Computed values

r²SCAN gives an O atom (bonded to 2 In, 1 Ga and 1 Zn; to 1 In, 1 Ga and 1 Zn without the defect; 3.04 Å from the defect) at an O vacancy holding one H (charge -1; as H on metal; the missing O was bonded to 2 In and 1 Zn; nearest metals Zn at 1.4 Å, Ga at 1.5 Å, In at 2.4 Å, Zn at 2.9 Å and Zn at 3.5 Å) in melt-quenched amorphous InGaZnO4 (quench rate 3 K/ps) (remark: not checked against measurements; a learned potential made the glass; metals trap two of the electrons, and in HSE06 such forms are almost never as stable as charge +1; without the cell's charged background, about 0.2 eV higher per unit of positive charge; with the core hole its sign may differ) an O 1s binding energy shift in the initial-state approximation, relative to the O mean in the pristine film of -0.14 eV and an O 1s binding energy shift in the initial-state approximation, relative to the same atom without the defect of 0.40 eV.
ωB97M-V/SMD//B3LYP-D4 predicts that aqueous-phase Ge-O bond scission by H3PO4 in the SiGe oxide model cluster GeF3-OSiH3 (1 M etchant, 3 more waters treated explicitly, associative channel) (remark: this method missed its lab check; no saddle was found, so a constrained structure stands in for it) has a Gibbs free energy difference ΔG at 25 °C of transition state 1 (Ge-O formation accompanied by H transfer) with respect to the sum of the isolated reactants of 33.0 kJ/mol.